Compound	Space group	Method	E_mix (ref. CuAlO2 and CuScO2, both R-3m) [meV atom⁻¹]
Cu3ScAl2O6	C2/m, no. 12	LDA	31.91